Simulation summary

r²SCAN predicts that monoclinic LiY₂OsO₆ (#14) has a mean spins with what they induce (Os) of 3 μB.
r2SCAN+U predicts that ZnNiAlO4 (C2/c) has a mean spins with what they induce (Ni) of 1 μB.
r²SCAN predicts that Ba2MnP2 (Ibam) has a mean spins with what they induce (Mn) of 4.73 μB.
r²SCAN gives orthorhombic Cr₂CoRh (#47) (remark: With all its spins parallel, the crystal lies 51 meV per spin above this order in r2SCAN, which is far less than in the model. So its spins don't follow the model, and none of these values can be relied on) a mean spins with what they induce (Cr) of 2.85 μB and a mean spins with what they induce (Co) of 1.49 μB.
r²SCAN gives hexagonal AuVSe₂ (#194) a mean spins with what they induce (V) of 1.42 μB.
r²SCAN gives monoclinic Ba₂CrNbS₆ (#12) a mean spins with what they induce (Cr) of 3 μB.
r2SCAN+rVV10 predicts that K2CrP2S7 (C2/m) has a mean spins with what they induce (Cr) of 3 μB.
r²SCAN predicts that orthorhombic SrCoZr₂N₄ (#63) has a mean spins with what they induce (Co) of 2.55 μB.